Computed values

[DFT-PBEsol] monoclinic Cs2K2Cd4AsP3 [Cm, No. 8], at 2 GPa: lowest optical phonon at the zone centre (negative if imaginary) = 38.73 cm⁻¹
[r²SCAN+rVV10] graphite (C) [P63/mmc], +2.4% shear strain between [11-20] and [0001]: lowest optical phonon at the zone centre (negative if imaginary) = 47.07 cm⁻¹